DFT results

r2SCAN+D3(BJ) predicts that La2Te2S in R-3m has a wavenumber of the lowest-lying optical phonon at the Brillouin zone centre (negative if imaginary) of 42.61 cm-1.

rVV10 predicts that tetragonal KCaSb in P4/nmm has a wavenumber of the lowest-lying optical phonon at the Brillouin zone centre (negative if imaginary) of 52.24 cm-1.

MACE-MPA-0 (machine-learned potential) predicts that orthorhombic Na2SnGeTe4 in Fmm2 has a wavenumber of the lowest-lying optical phonon at the Brillouin zone centre (negative if imaginary) of 22.82 cm-1.

PET-OMat-S+D3(BJ) (machine-learned potential) gives delta-GaSe in P6_3mc (+2% uniaxial strain along [1-100]) a wavenumber of the lowest-lying optical phonon at the Brillouin zone centre (negative if imaginary) of 12.20 cm-1.

LDA gives trigonal BaCa2Br6 in P-31m (+2.4% uniaxial strain along [0001]) a wavenumber of the lowest-lying optical phonon at the Brillouin zone centre (negative if imaginary) of 14.59 cm-1.

LDA gives tetragonal NiCuSn in I4/mmm a wavenumber of the lowest-lying optical phonon at the Brillouin zone centre (negative if imaginary) of 100.8 cm-1.

PBEsol predicts that trigonal WCrSi2C4 in P3m1 (on the lattice of WMoSi2C4) has a wavenumber of the lowest-lying optical phonon at the Brillouin zone centre (negative if imaginary) of 80.65 cm-1.

BLYP predicts that InVO4-III has a wavenumber of the lowest-lying optical phonon at the Brillouin zone centre (negative if imaginary) of 100.5 cm-1.

HSE06 gives rhombohedral HfSnS2 in R-3m a wavenumber of the lowest-lying optical phonon at the Brillouin zone centre (negative if imaginary) of 32.74 cm-1.

r²SCAN gives rhombohedral Mg3CdTeS3 in R3m (+0.5% uniaxial strain along [11-20]) a wavenumber of the lowest-lying optical phonon at the Brillouin zone centre (negative if imaginary) of 64.68 cm-1, an average high-frequency dielectric constant of 4.548 and a polarization-averaged long-wavelength refractive index of 2.133.

PET-MAD-S 1.6 (machine-learned potential) predicts that tetragonal Li2NaZnF6 in I4/m has a wavenumber of the lowest-lying optical phonon at the Brillouin zone centre (negative if imaginary) of -191.6 cm-1.

PBEsol predicts that trigonal LiIrSe2 in P-3m1 has a wavenumber of the lowest-lying optical phonon at the Brillouin zone centre (negative if imaginary) of 185.6 cm-1.

PBEsol gives trigonal Ba3P2O2Se6 in P-3m1 (+0.75% biaxial strain in the (0001) plane) a wavenumber of the lowest-lying optical phonon at the Brillouin zone centre (negative if imaginary) of -38.92 cm-1.

PET-OMat-S+D3(BJ) (machine-learned potential) gives monoclinic C2Cl4S2 in P2_1/c (at 3 GPa) a wavenumber of the lowest-lying optical phonon at the Brillouin zone centre (negative if imaginary) of 43.43 cm-1.

LDA gives trigonal SbSe in P-3m1 a wavenumber of the lowest-lying optical phonon at the Brillouin zone centre (negative if imaginary) of 25.63 cm-1.

SevenNet-l3i5 (machine-learned potential) gives orthorhombic Sn3Si2 in Imm2 (+0.5% uniaxial strain along [010]) a wavenumber of the lowest-lying optical phonon at the Brillouin zone centre (negative if imaginary) of 34.47 cm-1.

GAM gives Ru2CuAl in Fm-3m a wavenumber of the lowest-lying optical phonon at the Brillouin zone centre (negative if imaginary) of 171.3 cm-1.

PBEsol predicts that orthorhombic HfCoZn in Cmcm (+1.5% uniaxial strain along [100]) has a wavenumber of the lowest-lying optical phonon at the Brillouin zone centre (negative if imaginary) of 116.8 cm-1.

PBEsol predicts that rhombohedral Zn3In2O6 in R3m (+3% biaxial strain in the (0001) plane, other dimensions held) has a wavenumber of the lowest-lying optical phonon at the Brillouin zone centre (negative if imaginary) of 55.09 cm-1.

rVV10 gives trigonal TiSnS2Se2 in P-3m1 (on the lattice of TiPtS2Se2) a wavenumber of the lowest-lying optical phonon at the Brillouin zone centre (negative if imaginary) of 41.09 cm-1.

r²SCAN gives hexagonal MnNi5 in P-6m2 a wavenumber of the lowest-lying optical phonon at the Brillouin zone centre (negative if imaginary) of 62.79 cm-1.

PET-OMAD-S (machine-learned potential) predicts that rhombohedral Cu3Si2 in R-3m (+2.25% shear strain between [0001] and [1-100]) has a wavenumber of the lowest-lying optical phonon at the Brillouin zone centre (negative if imaginary) of 84.55 cm-1.

PET-OMat-S (machine-learned potential) predicts that BaCaZn2Ga2 in P-3m1 has a wavenumber of the lowest-lying optical phonon at the Brillouin zone centre (negative if imaginary) of 55.02 cm-1.

r²SCAN predicts that orthorhombic HfZrPt2Ga4 in Amm2 (at 16 GPa) has a wavenumber of the lowest-lying optical phonon at the Brillouin zone centre (negative if imaginary) of 89.26 cm-1.

LDA gives rhombohedral Bi2Se3 in R-3m (-1.5% uniaxial strain along [0001]) a wavenumber of the lowest-lying optical phonon at the Brillouin zone centre (negative if imaginary) of 47.28 cm-1.

PBEsol gives BaCaCuIn in R3m a wavenumber of the lowest-lying optical phonon at the Brillouin zone centre (negative if imaginary) of 68.09 cm-1.

HSE06 gives SrLaAuGa in F-43m (on the lattice of CaLaAuGa) a wavenumber of the lowest-lying optical phonon at the Brillouin zone centre (negative if imaginary) of 63.57 cm-1.

r²SCAN predicts that tetragonal NdRuSi3 in I4mm has a wavenumber of the lowest-lying optical phonon at the Brillouin zone centre (negative if imaginary) of 129.7 cm-1.

r²SCAN predicts that hexagonal BaCuIn in P-6m2 has a wavenumber of the lowest-lying optical phonon at the Brillouin zone centre (negative if imaginary) of 87.20 cm-1.

PET-OMat-S (machine-learned potential) predicts that rhombohedral Mg2Cd3S5 in R-3m (on the lattice of Mg2Pb3S5) has a wavenumber of the lowest-lying optical phonon at the Brillouin zone centre (negative if imaginary) of -87.55 cm-1.

PBEsol predicts that TaW2MoAs4 in Amm2 has a wavenumber of the lowest-lying optical phonon at the Brillouin zone centre (negative if imaginary) of 75.61 cm-1, an e-ph coupling constant of 0.277 and an electronic mean free path ℓ at room temperature of 7.587 nm.

HSE06+D3(BJ) gives monoclinic InTe in C2/m a wavenumber of the lowest-lying optical phonon at the Brillouin zone centre (negative if imaginary) of 30.76 cm-1.